Simulation summary

Within r2SCAN+rVV10, La8I7 (P-6m2, No. 187) is found to have a theoretical density of 6.44 g/cm³ and a cohesive energy of 4.06 eV/atom.